DFT results

According to r2SCAN meta-GGA, Ru diffusion in the Σ9 symmetric tilt grain boundary of fcc Rh with (221) boundary plane and [1-10] tilt axis (remark: this method missed its lab check; not relaxed in its magnetic state) has a segregation energy from its most stable site in bulk Rh (negative if bound) of -0.05 eV.